DFT results

Task: estimate the RPBE result for H (interstitial) at the CSL interface between MoSi2(110) (tetragonal) and TaN(0001) (WC prototype, Ta-terminated) (one solute atom per 0.71 nm², matched at 4:9 surface cells, rotated by 0.1°, TaN strained by 2.8% and 2.5%) (remark: not checked against measurements; an idealized interface, with no sites tried inside the TaN).
Answer: energy of the solute at its most stable segregation site minus that at an interstitial site in bulk MoSi2 -1.06 eV

Task: estimate the r2SCAN result for interstitial C at the coincidence interface of tetragonal MoSi2(110) with Ru(0001) (one solute atom per 1.24 nm², matched at 7:19 surface cells, rotated by 4.2°, Ru strained by 1.6% and 1.3%) (remark: not checked against measurements; an idealized interface, with no sites tried inside the Ru).
Answer: energy of the solute at its most stable segregation site minus that at an interstitial site in bulk MoSi2 -3.63 eV

Task: estimate the r2SCAN result for interstitial F at the tetragonal MoSi2(110)/N-terminated TiN(111) interface (one solute atom per 0.71 nm², matched at 4:9 surface cells, rotated by 0.1°, TiN strained by 0.9% and 0.6%) (remark: not checked against measurements; an idealized interface, with no sites tried inside the TiN).
Answer: energy of the solute at its most stable segregation site minus that at an interstitial site in bulk MoSi2 -5.35 eV

Task: estimate the RPBE result for interstitial C at the coincidence interface of tetragonal MoSi2(110) with bcc Ta(110) (one solute atom per 1.06 nm², matched at 3:7 surface cells, rotated by 24.7°, Ta strained by 1.4% and -3.1%) (remark: not checked against measurements; an idealized interface, with no sites tried inside the Ta).
Answer: energy of the solute at its most stable segregation site minus that at an interstitial site in bulk MoSi2 -4.56 eV